Calculated properties

## CsKLi₁₂S₇ [P-6]
DFT (r2SCAN) results
ΔH_f: -1.44 eV atom⁻¹